compound, symmetry, case, functional, result
tetragonal HfZrN2O, I4mm, -, MACE-MPA-0 (machine-learned potential), formation energy from the elements -2.21 eV atom⁻¹
orthorhombic magnesium cadmium mercury telluride (MgCd2HgTe4), Amm2, "Zn_Cd defect, 1 in 8", hybrid DFT (HSE06), calculated largest E_g near the Fermi energy 1.204 eV; calculated E_gap (HOMO-LUMO) 1.204 eV